Simulation summary

PBEsol+D3(BJ) predicts that AlPOTe3 in #1 (remark: doubtful) has a reciprocal of the direction-averaged inverse hole effective mass of 1.234 m₀.